DFT results

Within LAK on r²SCAN geometries, an O atom (bonded to 4 In; 3.35 Å from the defect) at interstitial H (charge -1; as H on metal; nearest metals Zn at 1.8 Å, In at 1.8 Å, In at 2.6 Å, In at 3.2 Å and Ga at 3.3 Å) in InGaZnO$_{4}$ in the amorphous state (remark: such values missed their lab check; a learned potential made the glass; usually not the lowest form at this charge; includes a lasting rearrangement of the glass; the sign means little, as η is near 1) is found to have a ¹⁷O quadrupolar coupling constant C_Q of 1.43 MHz.